| formula | space group | case | functional | remark | result | experiment |
|---|---|---|---|---|---|---|
| SrIn2Si2 | I4/mmm | - | PET-OMat-S (machine-learned potential) | - | formation energy -0.09 eV per atom | - |
| Sc3B5As8 | Pm | - | PET-MAD-S 1.6 (machine-learned potential) | without LO-TO splitting | highest zone-center phonon frequency 834 cm⁻¹ | - |
| Cs2GeI6 | Fm-3m | -1.2% uniaxial strain parallel to [110] | DFT-PBEsol | - | volume 40.3 Å³ per atom | - |
| Na2Mn3InO8 | R-3m | - | PBE+U | - | largest spin moment on one atom 3.570 μB | - |
| Li2HCl | R-3m | +3% uniaxial strain parallel to [1-100] | PBE+D2 | - | calculated smallest direct gap 3.917 eV | - |
| Ir3CuAl12 | Pmm2 | at 5 GPa | DFT-r2SCAN | - | lattice constant a 4.331 Å; lattice constant b 7.616 Å; lattice constant c 7.146 Å; density 6.791 g/cm³; mean distance to the nearest neighbour 2.460 Å; shortest distance from Cu to its first shell of neighbours 2.376 Å | - |
| Tb3Ni3Bi4 | I-43d | - | DFT-PBE | - | lattice constant a 9.716 Å | - |
| MoP (molybdenum monophosphide) | P63/mmc | initial structure: P63/mmc | PET-OMAD-S (machine-learned potential) | - | formation energy -0.72 eV per atom | - |
| ordered Mo0.5W0.5SSe | P-6m2 | under biaxial strain of +1.5% in the (0001) plane | PET-MAD-S 1.6+D3(BJ) (machine-learned potential) | - | energy relative to the unstrained cell 7.392 meV/atom; mean in-plane stress, positive in tension 3.900 GPa | - |
| BiCu3S3 | R-3 | under biaxial strain of -0.8% in the (0001) plane | DFT-PBEsol | - | energy relative to the unstrained cell 1.014 meV/atom; mean in-plane stress, positive in tension -1.052 GPa | - |
| ordered Hf0.25Ti0.75Se2 | Cmmm | with the lattice vectors of HfZr3Se8 | vdW-DF2 | doubtful | density of states within about 0.4 eV of the Fermi level 0.657 states/eV per atom; spin polarisation near the Fermi level 55.30 % | - |
| 4H-carborundum | - | - | GLLB-SC | - | mean electron effective mass 0.36 electron masses | electron mass = 0.36 m_e (4H, conductivity) |